We ran r²SCAN on Y2MgSi2 (P4/mbm) and found that its yttrium 4d occupation number per atom is 2.3, its mean energy of the filled yttrium 4d states measured from the Fermi level is -2.07 eV, its silicon 3p occupation number per atom is 3.3 and its mean energy of the filled silicon 3p states measured from the Fermi level is -2.64 eV.
We ran r²SCAN on Ba2NiAgZn6 (Fm-3m) and found that its zinc 3d occupation number per atom is 10 and its mean energy of the filled zinc 3d states measured from the Fermi level is -7.46 eV.
We ran r²SCAN on Pd2SbTe2 (C2/m) and found that its tellurium 5s occupation number per atom is 1.9, its mean energy of the filled tellurium 5s states measured from the Fermi level is -11.54 eV, its tellurium 5p occupation number per atom is 4.1 and its mean energy of the filled tellurium 5p states measured from the Fermi level is -3.33 eV.
When ZnIn5Ga4 (C2/m) is calculated with r²SCAN, the zinc 3d occupation number per atom is 10, the mean energy of the filled zinc 3d states measured from the Fermi level is -7.78 eV, the indium 5s occupation number per atom is 1.3, the mean energy of the filled indium 5s states measured from the Fermi level is -4.52 eV, the indium 5p occupation number per atom is 1.7 and the mean energy of the filled indium 5p states measured from the Fermi level is -3.76 eV.
When La2Fe3Al9 (C2/c) is calculated with r²SCAN, the lanthanum 5d occupation number per atom is 2.7, the mean energy of the filled lanthanum 5d states measured from the Fermi level is -2.28 eV, the lanthanum 4f occupation number per atom is 0.2, the mean energy of the filled lanthanum 4f states measured from the Fermi level is -1.45 eV, the iron 3d occupation number per atom is 6.9 and the mean energy of the filled iron 3d states measured from the Fermi level is -2.01 eV.
When Bi2O2Te (I4/mmm) is calculated with r²SCAN, the bismuth 6s occupation number per atom is 1.8, the Bi 6s-band center vs. VBM (occupied states) is -10.36 eV, the bismuth 6p occupation number per atom is 1.6, the Bi 6p-band center vs. VBM (occupied states) is -4.83 eV, the oxygen 2p occupation number per atom is 4.9 and the O 2p-band center vs. VBM (occupied states) is -4.53 eV.
When NiIn(BO3)2 (P-1) is calculated with r²SCAN+U, the boron 2p occupation number per atom is 1.0, the B 2p-band center vs. VBM (occupied states) is -4.85 eV, the oxygen 2p occupation number per atom is 4.9 and the O 2p-band center vs. VBM (occupied states) is -3.29 eV.
We ran r²SCAN on Ni15GaAl4 (P4/mmm) and found that its nickel 3d occupation number per atom is 8.8, its mean energy of the filled nickel 3d states measured from the Fermi level is -2.05 eV, its gallium 4s occupation number per atom is 1.3, its mean energy of the filled gallium 4s states measured from the Fermi level is -7.40 eV, its gallium 4p occupation number per atom is 2.5 and its mean energy of the filled gallium 4p states measured from the Fermi level is -4.40 eV.
When Zn4MnO5 (P3m1) is calculated with r²SCAN+U, the zinc 3d occupation number per atom is 9.9, the Zn 3d-band center vs. VBM (occupied states) is -5.42 eV, the manganese 3d occupation number per atom is 5.2, the Mn 3d-band center vs. VBM (occupied states) is -2.44 eV, the oxygen 2p occupation number per atom is 5.4 and the O 2p-band center vs. VBM (occupied states) is -3.89 eV.
We ran r²SCAN on Ni3Pt (I4/mmm) and found that its nickel 3d occupation number per atom is 8.8, its mean energy of the filled nickel 3d states measured from the Fermi level is -2.21 eV, its platinum 5d occupation number per atom is 9.0 and its mean energy of the filled platinum 5d states measured from the Fermi level is -4.08 eV.
We ran r²SCAN+rVV10 on Rb3PbPu3Se8 (R-3m) and found that its plutonium 5f occupation number per atom is 5.1, its mean energy of the filled plutonium 5f states measured from the Fermi level is -1.47 eV, its selenium 4p occupation number per atom is 4.6 and its mean energy of the filled selenium 4p states measured from the Fermi level is -2.17 eV.
We ran r²SCAN on In3Si23 (Pm-3n) and found that its indium 5s occupation number per atom is 1.8, its mean energy of the filled indium 5s states measured from the Fermi level is -4.44 eV, its indium 5p occupation number per atom is 1.1, its mean energy of the filled indium 5p states measured from the Fermi level is -4.33 eV, its silicon 3p occupation number per atom is 2.8 and its mean energy of the filled silicon 3p states measured from the Fermi level is -4.36 eV.